Simulation summary

Al1 As1 In1 Sb1(11-20) surface in P3m1, no. 156, d_slab = 6.4 Å | LDA | ionization potential: 5.16 eV
Pt2 S1 Se3 in Cm, no. 8, sheet, layer number N = 1 | r2SCAN+D3(BJ) (remark: doubtful) | ionization potential: 6.24 eV